Simulation summary

With PBEsol, we obtain for a V_{Cl}⁰ center in Fr2MoCl6 in Fm-3m (relative to the pure elements, supercell of 36 atoms) a formation enthalpy of 2.08 eV.
With r2SCAN+SOC, we obtain for a V_{Zn}⁰ center (site 3 of 3) in ScAu4Zn3 in P4/mmm (relative to the pure elements, supercell of 32 atoms) a formation enthalpy of 0.60 eV.
Calculations on a neutral Y-on-Ir antisite in SrYIr4 in F-43m (24-atom cell, from the pure elements) with r2SCAN yield a formation enthalpy of 1.35 eV.
With r2SCAN+D3(BJ)-ATM, we obtain for a Ti_{i}⁰ center in Ti2ZnO in P21/m (relative to the pure elements, supercell of 32 atoms) a formation enthalpy of 1.98 eV.
With WC, we obtain for a Li_{i}⁰ center in MgCd2SeTe2 in C2 (relative to the pure elements, supercell of 24 atoms) (remark: doubtful: it includes the strain energy of another functional's geometry) a formation enthalpy of -0.47 eV.
Calculations on a V_{Si}⁰ center in Sr2CaPt7Si2 in C2/m (relative to the pure elements, supercell of 36 atoms) with HSE06 (remark: doubtful: it includes the strain energy of another functional's geometry) yield a formation enthalpy of 1.75 eV.
With MACE-MPA-0 (machine-learned potential), we obtain for a V_{Au}⁰ center in Co3AuN in Pm-3m (relative to the pure elements, supercell of 35 atoms) a formation enthalpy of 1.19 eV.
Calculations on a Se_{Hg}⁰ center in Tl2HgSe2 in P21/c (relative to the pure elements, supercell of 30 atoms) with GAM (remark: doubtful: it includes the strain energy of another functional's geometry) yield a formation enthalpy of 0.98 eV.
With r2SCAN+SOC, we obtain for a neutral Sb-on-Pd antisite in PdCu4Sb in F-43m (24-atom cell, from the pure elements) a formation enthalpy of 0.84 eV.
With r2SCAN, we obtain for a Rh_{Au}⁰ center in Nb6RhAu in Pm-3 (relative to the pure elements, supercell of 32 atoms) a formation enthalpy of -0.67 eV.
With r2SCAN, we obtain for a N_{i}⁰ center in Mg8In in I4/mmm (27-atom host supercell, Mg-rich regime) a formation enthalpy of -1.47 eV.
Calculations on a V_{Ag}⁰ center (site 1 of 7) in AuAg14Bi in Amm2 (relative to the pure elements, supercell of 32 atoms) with r2SCAN+SOC (remark: doubtful: it includes the strain energy of another functional's geometry) yield a formation enthalpy of 0.88 eV.
With rVV10, we obtain for a V_{S}⁰ center (site 2 of 5) in ordered GaSe0.375S0.625 in P1 (relative to the pure elements, supercell of 32 atoms) a formation enthalpy of 3.04 eV.
Calculations on a V_{B}⁰ center (site 2 of 2) in Ga2BP3 in P3m1 (relative to the pure elements, supercell of 48 atoms) with r2SCAN (remark: doubtful) yield a formation enthalpy of 2.08 eV.
With SevenNet-l3i5 (machine-learned potential), we obtain for a F_{i}⁰ center in sodium orthothioborate in C2/c (relative to the pure elements, supercell of 28 atoms) a formation enthalpy of -2.53 eV.
Calculations on a V_{Sn}⁰ center in ordered SrCu2Sn0.5Ge1.5 in P-4m2 (relative to the pure elements, supercell of 40 atoms) with LDA (remark: doubtful: it includes the strain energy of another functional's geometry) yield a formation enthalpy of 1.77 eV.
Calculations on a V_{In}⁰ center (site 3 of 3) in ordered In0.5Ga0.5Sb in Pm (relative to the pure elements, supercell of 24 atoms) with r2SCAN+SOC (remark: doubtful) yield a formation enthalpy of 2.31 eV.
Calculations on a Se_{Ge}⁰ center (site 5 of 5) in SnGe5Se3Te3 in Cm (relative to the pure elements, supercell of 36 atoms) with PBEsol (remark: doubtful) yield a formation enthalpy of 0.98 eV.
Calculations on a V_{Si}⁰ center (site 3 of 5) in Ge5Si7 in P2 (48-atom host supercell, Ge-rich regime) with r2SCAN+rVV10 (remark: doubtful: it includes the strain energy of another functional's geometry) yield a formation enthalpy of 3.42 eV.
Calculations on a H_{i}⁰ center in SrLaAgSe3 in Cmcm (relative to the pure elements, supercell of 36 atoms) with r2SCAN yield a formation enthalpy of 2.05 eV.
Calculations on a V_{Zn}⁰ center in Y4ZnSe3 in I4/mmm (relative to the pure elements, supercell of 32 atoms) with r2SCAN yield a formation enthalpy of 1.29 eV.
Calculations on a V_{Br}⁰ center in HgC4N2H4Br2 in C2/m (relative to the pure elements, supercell of 26 atoms) with LDA (remark: doubtful: it includes the strain energy of another functional's geometry) yield a formation enthalpy of 2.60 eV.
Calculations on a V_{P}⁰ center in Ca2Rh3P in R-3m (relative to the pure elements, supercell of 24 atoms) with HSE06 (remark: doubtful: it includes the strain energy of another functional's geometry) yield a formation enthalpy of 4.30 eV.
With LDA, we obtain for a F_{i}⁰ center in ordered Sn0.125Si0.875 in P21/m (32-atom host supercell, Si-rich regime) (remark: doubtful: it includes the strain energy of another functional's geometry) a formation enthalpy of -2.55 eV.